First-principles data

| formula | symmetry | theory | result |
|---|---|---|---|
| Fe6IrSi | P4/mmm | DFT-r2SCAN | average Bader volume per Fe atom 10.8 Å3; average Bader volume per Ir atom 18.2 Å3; average Bader volume per Si atom 13.9 Å3 |
| Pb2MgO2Cl2 | C2/m | r2SCAN+rVV10 | average Bader volume per Pb atom 24.3 Å3; average Bader volume per Mg atom 5.2 Å3; average Bader volume per O atom 14.0 Å3; average Bader volume per Cl atom 29.3 Å3 |
| ZrNiP | P63/mmc | DFT-r2SCAN | average Bader volume per Zr atom 13.3 Å3; average Bader volume per Ni atom 13.3 Å3; average Bader volume per P atom 17.5 Å3 |
| K7BaLu2B15O30 | R32 | DFT-r2SCAN | average Bader volume per K atom 20.5 Å3; average Bader volume per Ba atom 26.5 Å3; average Bader volume per Lu atom 12.4 Å3; average Bader volume per B atom 1.6 Å3; average Bader volume per O atom 17.1 Å3 |
| MgIr3B | R-3m | DFT-r2SCAN | average Bader volume per Mg atom 5.6 Å3; average Bader volume per Ir atom 19.2 Å3; average Bader volume per B atom 5.8 Å3 |
| W6AlGe | Pm-3 | DFT-r2SCAN | average Bader volume per W atom 17.0 Å3; average Bader volume per Al atom 5.8 Å3; average Bader volume per Ge atom 14.8 Å3 |
| Mn3Ge | I4mm | DFT-r2SCAN | average Bader volume per Mn atom 12.5 Å3; average Bader volume per Ge atom 17.7 Å3 |
| YScPtGa | Amm2 | DFT-r2SCAN | average Bader volume per Y atom 15.9 Å3; average Bader volume per Sc atom 12.1 Å3; average Bader volume per Pt atom 30.7 Å3; average Bader volume per Ga atom 24.9 Å3 |
| NbVRu2Sb2 | Pm | DFT-r2SCAN | average Bader volume per Nb atom 15.1 Å3; average Bader volume per V atom 11.8 Å3; average Bader volume per Ru atom 20.2 Å3; average Bader volume per Sb atom 22.7 Å3 |
| MoP2 | C2/m | DFT-r2SCAN | average Bader volume per Mo atom 12.7 Å3; average Bader volume per P atom 15.6 Å3 |
| Cu2(OH)3Cl | C2/m | r2SCAN+U | average Bader volume per Cu atom 9.9 Å3; average Bader volume per O atom 13.5 Å3; average Bader volume per H atom 2.1 Å3; average Bader volume per Cl atom 27.7 Å3 |
| Hf2Cu2Al3 | Cmcm | DFT-r2SCAN | average Bader volume per Hf atom 16.2 Å3; average Bader volume per Cu atom 17.2 Å3; average Bader volume per Al atom 15.3 Å3 |
| SrSc4Te6 | Cmcm | r2SCAN+rVV10 | average Bader volume per Sr atom 19.8 Å3; average Bader volume per Sc atom 12.3 Å3; average Bader volume per Te atom 40.7 Å3 |
| MgSnSb | P21/m | r2SCAN+rVV10 | average Bader volume per Mg atom 7.9 Å3; average Bader volume per Sn atom 28.9 Å3; average Bader volume per Sb atom 44.7 Å3 |
| Na2MgZn2Se4 | C2/m | DFT-r2SCAN | average Bader volume per Na atom 10.5 Å3; average Bader volume per Mg atom 6.3 Å3; average Bader volume per Zn atom 13.7 Å3; average Bader volume per Se atom 37.4 Å3 |
| Ba2Sr3Au4 | P21/c | DFT-r2SCAN | average Bader volume per Ba atom 31.7 Å3; average Bader volume per Sr atom 21.7 Å3; average Bader volume per Au atom 41.8 Å3 |
| Ca2Ni2Zn3 | C2/m | DFT-r2SCAN | average Bader volume per Ca atom 14.6 Å3; average Bader volume per Ni atom 19.1 Å3; average Bader volume per Zn atom 19.4 Å3 |
| Ba2Sr3Ga4 | P21/c | DFT-r2SCAN | average Bader volume per Ba atom 35.2 Å3; average Bader volume per Sr atom 24.5 Å3; average Bader volume per Ga atom 45.7 Å3 |
| GeSiSe3 | C2/m | r2SCAN+rVV10 | average Bader volume per Ge atom 22.1 Å3; average Bader volume per Si atom 8.9 Å3; average Bader volume per Se atom 31.7 Å3 |
| CsCuZrTe2S | Cmcm | r2SCAN+rVV10 | average Bader volume per Cs atom 35.2 Å3; average Bader volume per Cu atom 13.9 Å3; average Bader volume per Zr atom 14.3 Å3; average Bader volume per Te atom 40.6 Å3; average Bader volume per S atom 26.1 Å3 |
| AgInTe2 | I-42d | r2SCAN+rVV10 | average Bader volume per Ag atom 25.5 Å3; average Bader volume per In atom 24.8 Å3; average Bader volume per Te atom 41.8 Å3 |
| CsYVBr6 | P312 | r2SCAN+U+rVV10 | average Bader volume per Cs atom 39.4 Å3; average Bader volume per Y atom 14.7 Å3; average Bader volume per V atom 12.4 Å3; average Bader volume per Br atom 39.6 Å3 |
| LiBrO4·H2O | C2/c | DFT-r2SCAN | average Bader volume per Li atom 3.2 Å3; average Bader volume per H atom 2.1 Å3; average Bader volume per Br atom 9.2 Å3; average Bader volume per O atom 16.3 Å3 |
| Zr3Rh4Cu | Pmmm | DFT-r2SCAN | average Bader volume per Zr atom 12.8 Å3; average Bader volume per Rh atom 19.8 Å3; average Bader volume per Cu atom 12.9 Å3 |
| KIn3S5 | C2/m | DFT-r2SCAN | average Bader volume per K atom 22.9 Å3; average Bader volume per In atom 15.6 Å3; average Bader volume per S atom 29.3 Å3 |
| Sc3Mo | Pnma | DFT-r2SCAN | average Bader volume per Sc atom 14.8 Å3; average Bader volume per Mo atom 44.1 Å3 |
| NaCl-type InSe | - | DFT-r2SCAN | average Bader volume per In atom 21.0 Å3; average Bader volume per Se atom 29.3 Å3 |
| Cs3CeAc3Se8 | R-3m | r2SCAN+rVV10 | average Bader volume per Cs atom 39.9 Å3; average Bader volume per Ce atom 20.0 Å3; average Bader volume per Ac atom 26.5 Å3; average Bader volume per Se atom 42.3 Å3 |
| MnAl5 | I4/mcm | DFT-r2SCAN | average Bader volume per Mn atom 26.3 Å3; average Bader volume per Al atom 14.3 Å3 |
| Nb6WIn | Pm-3 | DFT-r2SCAN | average Bader volume per Nb atom 16.9 Å3; average Bader volume per W atom 22.4 Å3; average Bader volume per In atom 21.1 Å3 |
| Ag5Zn6Ga | Immm | DFT-r2SCAN | average Bader volume per Ag atom 17.7 Å3; average Bader volume per Zn atom 13.6 Å3; average Bader volume per Ga atom 16.4 Å3 |
| VMo7 | R-3m | DFT-r2SCAN | average Bader volume per V atom 11.0 Å3; average Bader volume per Mo atom 15.9 Å3 |